Simulation summary

crystal	space group	functional	result
CdSe6Zn5	P31m	DFT (r2SCAN)	atomic volume 24 Å³/atom
ScZn2NiB	P4/mmm	hybrid DFT (HSE06)	lowest optical phonon frequency at Γ (imaginary shown as negative) -133.6 cm-1